hexagonal MgNi2 intermetallic (No. 194) by DFT (r2SCAN) → ρ × λ (worst axis) 13.8 ×10⁻¹⁶ Ω m², charge-current spin polarization P_j 47 %
monoclinic La4Pd2Sn5 intermetallic (No. 12) by DFT (r2SCAN) → ρ × λ (worst axis) 65.9 ×10⁻¹⁶ Ω m²
orthorhombic ZrTi4In intermetallic (No. 65) by DFT (r2SCAN) → ρ × λ (worst axis) 35.2 ×10⁻¹⁶ Ω m²
Sr2MnRh3Ge4 (P-4m2) by DFT (r2SCAN) → ρ × λ (worst axis) 41.2 ×10⁻¹⁶ Ω m², charge-current spin polarization P_j -3 %